crystal & space group & functional & remark & mixing enthalpy with respect to R$\bar{3}$m CsLuS$_{2}$ and R$\bar{3}$m CsLaS$_{2}$ [meV atom⁻¹] \\
\hline
monoclinic Lu$_{2}$LaCs$_{3}$S$_{6}$ & C2/m & AM05 & doubtful: it includes the strain energy of another functional's geometry & 11.04 \\